Computed values

Crystal  Case  Theory  Remark  Binding energy (positive if bound) relative to interstitial F 4.5 Å into the Al0.25Ga0.75N (Fermi level at the VBM of GaN) [eV]  Binding energy (positive if bound) relative to interstitial F 4.5 Å into the Al0.25Ga0.75N (Fermi level at mid-gap of GaN) [eV]  Binding energy (positive if bound) relative to interstitial F 4.5 Å into the Al0.25Ga0.75N (Fermi level at the CBM of GaN) [eV]
an N vacancy with added F near the interface of pseudomorphic Al0.25Ga0.75N on GaN(0001)  1.6 Å into the Al0.25Ga0.75N from interface 2, the N face, (000-1), of GaN against Al0.25Ga0.75N  HSE06 hybrid DFT  one site in one model; not checked against measurements  7.11  4.79  2.82